Simulation summary

When Au1 Ni1 Sn2 [P-3m1] is calculated with DFT-r2SCAN, the hyperbolic window width is 0.00 eV and the mean imaginary part of the interband dielectric function from 800 to 2500 nm is 34.
When Mg5PdIn4 [P4/mmm] is calculated with DFT-r2SCAN, the hyperbolic window width is 0.00 eV and the mean imaginary part of the interband dielectric function from 800 to 2500 nm is 48.
We ran DFT-r2SCAN on ZnGaAl3 [P21/m] and found that its hyperbolic window width is 0.00 eV and its mean imaginary part of the interband dielectric function from 800 to 2500 nm is 103.
When Ba1 Ca1 Mg6 [Amm2] is calculated with DFT-r2SCAN, the hyperbolic window width is 0.00 eV and the mean imaginary part of the interband dielectric function from 800 to 2500 nm is 48.
When ScWRh6 [P4/mmm] is calculated with DFT-r2SCAN, the hyperbolic window width is 0.00 eV and the mean imaginary part of the interband dielectric function from 800 to 2500 nm is 46.
When Al2 Mg1 Pd2 Zn1 [P-3m1] is calculated with DFT-r2SCAN, the hyperbolic window width is 0.00 eV and the mean imaginary part of the interband dielectric function from 800 to 2500 nm is 26.
When Au2 Sn7 Sr3 [P2/m] is calculated with DFT-r2SCAN, the hyperbolic window width is 0.00 eV and the mean imaginary part of the interband dielectric function from 800 to 2500 nm is 50.
When Ba1 Mg8 Zn4 [I4/mmm] is calculated with DFT-r2SCAN, the hyperbolic window width is 0.00 eV and the mean imaginary part of the interband dielectric function from 800 to 2500 nm is 66.